First-principles data

With r2SCAN+rVV10, we obtain for SnHg2Ag3CsAs4Te2Se10 (C2, no. 5) a magnetic moment of 0.00 μB per atom.
With DFT (r2SCAN), we obtain for V2Ti (P6/mmm, no. 191) (remark: the magnetic order is undecided) a magnetic moment of 0.19 μB per atom.
With r2SCAN+rVV10, we obtain for CsGeH3 (P21/m) a magnetic moment of 0.00 μB per atom.
Calculations on MoLi6O6 (R-3, no. 148) with DFT (r2SCAN) yield a magnetic moment of 0.00 μB per atom.
With DFT-PBEsol, we obtain for Pd3LiH4 (Pbam, no. 55) a magnetic moment of 0.00 μB per atom.
Calculations on Zr2Se3 (C2/m, no. 12) with r2SCAN+rVV10 yield a magnetic moment of 0.00 μB per atom.
Calculations on ZnSi36C36 (P-3m1, no. 164) with hybrid DFT (HSE06) yield a magnetic moment of 0.00 μB per atom.
With DFT (r2SCAN), we obtain for AlGaZnGeN4 (I-4, no. 82) a magnetic moment of 0.00 μB per atom.
Calculations on Lu3Ca2N4 (C2/m, no. 12) with DFT (r2SCAN) (remark: the magnetic order is undecided) yield a magnetic moment of 0.11 μB per atom.
Calculations on Sn5AuIr4MoSc4Li5 (I-4, no. 82) with r2SCANh yield a magnetic moment of 0.00 μB per atom.
Calculations on Ni2Zr4N (Fd-3m, no. 227) with DFT (r2SCAN) yield a magnetic moment of 0.00 μB per atom.
With hybrid DFT (HSE06), we obtain for Al2SiSe (I-42d, no. 122) a magnetic moment of 0.00 μB per atom.
With hybrid DFT (HSE06), we obtain for PtBaO3 (P6_3cm, no. 185) a magnetic moment of 0.00 μB per atom.
Calculations on Al4PdNaAs2 (R-3m, no. 166) with DFT-PBEsol yield a magnetic moment of 0.00 μB per atom.
With DFT (r2SCAN), we obtain for Ni4Co (I4/m, no. 87) a magnetic moment of 0.96 μB per atom.
Calculations on NbSc3B6 (Amm2, no. 38) with DFT (r2SCAN) yield a magnetic moment of 0.00 μB per atom.